Calculated properties

We ran PET-MAD-S 1.6 (machine-learned potential) on Fr<sub>2</sub>NaLiSe<sub>2</sub> (space group P-4m2) and found that its K<sub>0</sub> is 19 GPa.